Computed values

With r²SCAN, we obtain for Ba2Sc8Ir5Cu3 (I4/mmm) a crystallographic density D$_{x}$ of 7.80 g/cc, an energy above the lowest-energy combination of other phases of 46 meV/atom, an atomisation energy per atom of 5.34 eV per atom and an electronic density of states at the Fermi level N(E$_{F}$) of 0.52 per eV per atom. With r²SCAN, we obtain for CrOs$_{2}$Ir$_{4}$ (P6$_{3}$/mmc) a B$_{0}$ of 331 GPa. Calculations on SiC (P$\bar{3}$m1) with r²SCAN yield a formation energy of -0.20 eV per atom. Experimentally, SiC (phase not stated) has a formation enthalpy of -65.3 kJ/mol, or -0.338 eV/atom (298 K, marked uncertain). With r²SCAN, we obtain for ZrPtIn (F$\bar{4}$3m) a formation energy of -0.87 eV per atom. Calculations on Sc$_{3}$SbTe (Pnma) with GGA-PBEsol yield a formation energy of -0.97 eV per atom. Calculations on stillwellite-type LaSiBO$_{5}$ (P3$_{1}$) with r²SCAN yield a crystallographic density D$_{x}$ of 4.64 g/cc, an energy above the lowest-energy combination of other phases of -26 meV/atom and an atomisation energy per atom of 6.87 eV per atom. Calculations on LiMg$_{2}$Hf$_{2}$TaN$_{6}$ (Fddd) with an optimally tuned hybrid (PBE-based) yield a tuned SR EXX fraction of 18.2 % and a position variance ⟨r²⟩ − ⟨r⟩² of the tuning Wannier function of 1.88 Å². Calculations on NiSeS (Imma) with r²SCAN yield a total magnetic moment per atom of 0.00 μ_B/atom. Calculations on the Zr$_{3}$Zn$_{17}$(211) surface (Im$\bar{3}$) with r²SCAN yield an E$_{surf}$ of 1.34 J m⁻². Calculations on the ScVO$_{4}$(110) surface (C2/m) (on: cation) with r²SCAN yield an E$_{ad}$ of H$_{2}$O on a metal(loid) cation of -0.81 eV, an E$_{ad}$ of NH$_{3}$ on a metal(loid) cation of -0.94 eV and a H$_{2}$O adsorption energy minus NH$_{3}$ adsorption energy on a metal/metalloid cation of 0.13 eV. Calculations on Tl2CuVTe4 (Fddd) with r²SCAN+rVV10 yield a calculated minimum direct band gap of 0.85 eV. Calculations on Ta34CsS4 (P4/mmm, No. 123) with r²SCAN yield a crystallographic density D$_{x}$ of 14.29 g/cc, an energy above the lowest-energy combination of other phases of 24 meV/atom, an atomisation energy per atom of 7.50 eV per atom and an electronic density of states at the Fermi level N(E$_{F}$) of 0.97 per eV per atom.